Computed values

| Compound | Case | Method | Remark | Electric quadrupole coupling constant C_Q of the O-17 nucleus [MHz] |
|---|---|---|---|---|
| amorphous InGaZnO4 | O atom (bonded to 1 In, 1 Ga and 1 Zn at 1.84 to 2.08 Å), defect-free, quenched sample 8 | r2SCAN with semicore states | such values missed their lab check; a learned potential made the glass | 5.36 |